DFT results

PBEsol+DMFT at 600 K, paramagnetic gives tetragonal Mn₂Hf₃MoN₃ in P4/mmm a DMFT mass enhancement of 1.97, a γ per formula unit (DMFT) of 31.5 mJ/(mol K²), an equal-time local moment from DMFT of 2.13 μ_B, a long-lived local magnetic moment (DMFT) of 0.92 μ_B and an E_g (DMFT, paramagnetic) of 0.0 eV.
r²SCAN+DMFT at 600 K with a fixed double counting predicts that trigonal Cr₂Au₂C in P3̄m1 (double counting: fixed, bands: r2scan, kelvin: 600) has a DMFT magnetic-ion character of the band-edge states (lesser of the two edge values, 0 if there is no gap or a broad band defines it) of 0.00 %.
r²SCAN+rVV10 gives BiMoSbSe5 in R3m an E_form of -0.28 eV atom⁻¹.
r²SCAN+U gives ZnNiFeInO5 in P3m1 a shear modulus of elasticity of 48 GPa and a Young modulus of 131 GPa.
the RPA on formation and cohesion (on r²SCAN's orbitals) predicts that orthorhombic Ca₃Sn in Pnma has an atomisation energy per atom within the random phase approximation (RPA) of 2.47 eV atom⁻¹.
r²SCAN+rVV10 gives triclinic Al₂CO₅ in P1̄ an E_form of -2.59 eV atom⁻¹.
r2SCAN predicts that orthorhombic TbTiTaN₄ in Cmc2₁ has an E_form of -1.64 eV atom⁻¹.
r²SCAN+U predicts that cubic Y₂Co₂O₇ in Fd3̄m has a maximum local magnetic moment of 1.12 μ_B, a magnetisation μ_0M of 0.00 T and a magnetic energy difference ΔE = E_other − E_FM (lowest-energy other order) of -13 meV per magnetic atom.
r²SCAN+U gives a (101̄0) slab of hexagonal ZnMn₄O₅ in P6₃mc a surface energy γ of 1.03 J/m².
r²SCAN+U predicts that monoclinic InTiF₄ in P2₁ (remark: the magnetic order is undecided) has a maximum local magnetic moment of 0.72 μ_B, a magnetisation μ_0M of 0.11 T and a magnetic energy difference ΔE = E_other − E_FM (lowest-energy other order) of 0.0 meV per magnetic atom.
r²SCAN+rVV10 predicts that a (012) slab of orthorhombic NaZnBi in Pnma has a surface energy γ of 0.49 J/m².
HSE06 gives triclinic LiCuZnIn₂Te₅ in P1 a calculated min. direct gap of 1.59 eV and a calculated fundamental gap including spin–orbit effects of 1.34 eV.
r2SCAN gives orthorhombic MnPd₄H in Cmmm a shear modulus of elasticity of 53 GPa and a Young modulus of 145 GPa.
r2SCAN gives orthorhombic ZnRh₂O₅ in Cmcm a V/N of 11.8 A^3/atom.
HSE06+D3 predicts that monoclinic PtO(NO₃)₂ in P2₁/c has a V/N of 12.4 A^3/atom.
r²SCAN+U gives hexagonal Cu₂CoScO₅ in P6₃mc a density ρ of 5.15 g/cc, a decomposition energy ΔE_d (compound minus competing phases) of 163 meV per atom and a N(E_F) of 0.24 per eV per atom.
r2SCAN gives rhombohedral Ni₉Pt₇ in R3̄m a bulk modulus of 217 GPa.
r2SCAN predicts that SrZnAl2S5 in Pna21 has a V/N of 22.9 A^3/atom.
HSE06 with spin-orbit coupling predicts that monoclinic Ag₂Sn₂Te₃ in P2₁/c has a calculated band-gap energy of 0.00 eV.
r²SCAN+U gives cubic Co₅O₄(AsO₄) in F4̄3m a shear modulus of elasticity of 57 GPa and a Young modulus of 154 GPa.
r2SCAN predicts that orthorhombic SrNi₄Si in Cmcm has a V/N of 14.9 A^3/atom.
r²SCAN+U gives tetragonal Mg₅VO₆ in P4/mmm an E_form of -2.89 eV atom⁻¹.
r²SCAN+U gives Zn2V4O9 in P-1 a V/N of 10.1 A^3/atom.
r²SCAN+rVV10 gives monoclinic In₅As₁₁O₂₄ in C2 an E_form of -1.46 eV atom⁻¹.